Calculated properties

Crystal & Space group & Case & Theory & Remark & Formation energy [eV] \\
\hline
Nb2V2CN3 & P3m1 & neutral C vacancy, 32-atom cell, from the pure elements & DFT (PBEsol) & - & 0.97 \\
ScMgSe$_2$ & P$\bar{3}$m1, no. 164 & neutral Se interstitial (Se$_{i}$), 36-atom simulation cell, with respect to the elemental phases & DFT (PBEsol) & - & 1.59 \\
TcBr$_3$ & Pmmn, no. 59 & neutral Br vacancy defect (Vac$_{Br}$) (site 3 of 4), 32-atom simulation cell, Br-rich chemical potentials & r2SCAN+rVV10 & - & 2.73 \\
Al$_6$IrLa & P4/mmm, no. 123 & neutral Ir vacancy defect (Vac$_{Ir}$), 32-atom simulation cell, with respect to the elemental phases & OFR2 & doubtful: it includes the strain energy of another functional's geometry & 3.57 \\
Mo$_4$Ti$_2$Si$_5$ & C2/c, no. 15 & neutral Ti antisite on the Si site (Ti$_{Si}$) (next to 4 Mo, 2 Si and 4 Ti), 44-atom simulation cell, with respect to the elemental phases & DFT (PBEsol) & doubtful: it relaxed to a cell whose proportions differ from the given one's by over 8% & 1.88 \\
Al$_4$InN$_5$ & Imm2, no. 44 & neutral N vacancy defect (Vac$_{N}$) (next to 3 Al and 1 In), 50-atom simulation cell, with respect to the elemental phases & SevenNet-0 (machine-learned potential) & - & 4.02 \\
ZnCuPdLa & R3m, no. 160 & neutral Cu vacancy defect (Vac$_{Cu}$), 32-atom simulation cell, with respect to the elemental phases & r2SCAN meta-GGA & - & 0.41 \\
Ag5Al3 & Cm & neutral Al vacancy (next to 8 Ag and 4 Al), 32-atom cell, Ag-rich & PET-OMAD-S (machine-learned potential) & - & 0.71 \\